Simulation summary

unsupported 4-cation-layer (001) slab cleaved from ferroelectric o-ZrO2 (Pca21), polar axis c, bare, faces named by its polarization as cut / PBEsol on r²SCAN+rVV10 geometries (remark: not checked against measurements; the film left that phase as it relaxed, and what it became depends on the search) / slab energy in excess of the bulk crystal divided by the total area of both surfaces: 1.405 J/m² / excess energy over the monoclinic bulk crystal (space group P21/c): 637.6 meV per cation / vacuum level offset ΔE_vac (positive polar face minus negative polar face): 0.00 eV
gas-phase reaction [InMe2F]2 → 2 InMe2F / CCSD(T)//PBE0-D3(BJ) / Δ_dissH(298 K): 195.4 kJ mol⁻¹
tetragonal STO, Zn substituting for Ti, charge -2, atom: Ti with 6 O at 1.83 to 2.03 Å, 3.9 Å from the defect / PBEsol ΔSCF on r²SCAN geometries (remark: such values missed their lab check, which had only other elements) / Ti 2p core-electron binding energy shift (ΔCEBE) relative to the pristine lattice: -0.18 eV
clean (110) facet of W, reaction HfCp(NMe2)3 → Hf(C5H5)(NMe2)2* + NMe2* (HfCp(NMe2)3 = (cyclopentadienyl)tris(dimethylamido)hafnium) at a full inhibitor layer of isopropanol (bound by iPrOH → C3H7O* + ½ H2; 4.0 per nm²), less one molecule per cell,, 1.48 nm² cell / r²SCAN+rVV10 (remark: not checked against measurements; an unconfirmed saddle; the inhibitors move aside, over an unknown barrier) / energy of the transition state with respect to the separated reactants: 1.80 eV / activation energy from the adsorbed state: 2.55 eV / inhibitor-induced shift in transition-state energy (inhibited minus uninhibited surface, each at its best site): 4.77 eV
α-aluminum oxide, Ru interstitial, net spin 2 μB at charge +4 and 1 μB at charge +3 / DFT (r2SCAN) (remark: the same atoms are lower as another defect; it has rearranged away from the named sites; an unsure charge correction; such values missed their lab check) / relaxation energy in charge state +4, from the equilibrium geometry of charge state +3: 0.95 eV / SHR in charge state +4, from the geometry of charge state +3: 12 / effective mode energy in charge state +4, one-dimensional +4/+3 configuration coordinate: 65 meV / relaxation energy in charge state +3, from the equilibrium geometry of charge state +4: 1.01 eV / SHR in charge state +3, from the geometry of charge state +4: 13 / effective mode energy in charge state +3, one-dimensional +4/+3 configuration coordinate: 68 meV
oxygen interstitial defect in amorphous In-Ga-Zn oxide of metal composition In:Ga:Zn = 3:2:1, at a site where it rests at charge 0 as a peroxide ion, with O bonded to In at 2.35 Å, In at 2.38 Å, In at 2.44 Å, and O bonded to In at 2.13 Å, In at 2.17 Å, In at 2.43 Å / HSE06 (relaxed in HSE06) (remark: a learned potential made the glass; not checked against measurements, and a related check on crystals missed; one site in one model) / effective U of the defect: -0.08 eV
SiHBr2(ads) → SiHBr(ads) + Br(ads) on Si-terminated TaSi2(10-12) / optB88-vdW//rev-vdW-DF2 (remark: not checked against measurements; the surface itself rearranges) / reaction energy E_rxn, non-interacting separate adsorbates: -0.72 eV
interstitial H in amorphous In-Ga-Zn oxide (In:Ga:Zn = 1:1:4), charge -1, with H bonded to Zn at 1.67 Å, Zn at 1.75 Å, Zn at 2.17 Å, and 2.34 Å from the nearest O / DFT (r2SCAN) (remark: a learned potential made the glass; this method's wavenumbers just missed their lab check) / wavenumber of the stiffest harmonic H mode: 1392 1/cm / QTAIM charge of H: -0.43 e
diamond cubic Si (Fd-3m), Sn on Si's site next to interstitial Si, charge +1, spin 1/2, about Cs symmetry, nucleus: Si with 3 Si at 2.33 to 2.34 Å and 1 Sn at 2.53 Å, 4.7 Å from the atom with the most spin / r²SCAN on HSE06 geometries (remark: this charge is never the stable one; the isotropic part lacks core polarization) / isotropic ²⁹Si hyperfine parameter A_iso: -34.9 MHz / ²⁹Si anisotropic HFCC A_aniso (A∥ = A_iso + 2A_aniso): -1.83 MHz
gas-phase reaction Mo(PhMe)2 → Mo(cyclo[C(CH2)CHCHCHCHCH])(PhMe) + H / a collision-limit estimate on r²SCAN-D4//PBE0-D3(BJ) with Lindemann falloff (remark: not checked against measurements) / upper bound on the rate constant as log10(k/s⁻¹), 300 °C, 100 Pa N2: -14.0
a (100) superlattice of rutile TiO2 and SnO2, 3 and 1 cation planes in turn, stress-free, space group P2 / r²SCAN+rVV10 (remark: not checked against measurements) / Sn effective coordination number: 6 / largest Sn displacement magnitude u_max from ideal positions: 0.00 angstrom / largest O displacement magnitude u_max from ideal positions: 0.08 angstrom
clean RuAl(110) surface after uptake of 4.0 Br atoms/nm², reaction 1/2 Br2(g) → Br(surface), 1.00 nm² cell / RPBE//r²SCAN+rVV10 (remark: r2SCAN+rVV10 missed its lab check; r2SCAN+rVV10's magnetism here may be an artefact) / average reaction energy from zero to this coverage: -1.67 eV / coverage-averaged reaction energy, 1.0 nm⁻² → this coverage: -1.65 eV
a-HfO2 with an OH site density of 6.7 sites/nm², reaction [C6H13S]* + HfCl4 → Cl* + [C6H13S]HfCl3 at a full inhibitor layer of hexanethiol (bound by HexSH + OH* → C6H13S* + H2O; 4.2 per nm²), 1.19 nm² cell / HSE06-D3(BJ)//r²SCAN+rVV10 (remark: not checked against measurements; one patch of a glass that a learned potential made; other bonds change too; the separated products may be too high) / E(separated products) − E(separated reactants): 0.38 eV
the reaction CH3CH2CH2* → CH3CHCH2* + H* on Ru(10-15) / RPBE//rev-vdW-DF2 (remark: not checked against measurements) / reaction energy E_rxn, non-interacting separate adsorbates: -0.49 eV
Mg and Zr co-doped wurtzite AlN (8.33% and 8.33% of cation sites, respectively), (0001) film at +2% biaxial strain, one quasi-random Al40Mg4Zr4N48 cell, single domain / DFT (r2SCAN) (remark: not checked against measurements) / C11: 323 GPa / C12: 115 GPa / C13: 111 GPa / C33: 249 GPa / C44: 117 GPa
gaseous Ga(NMe2), name: (dimethylamido)gallium / r²SCAN-D4//ωB97X-D3(BJ) (remark: not checked against measurements) / ionization energy (adiabatic): 7.32 eV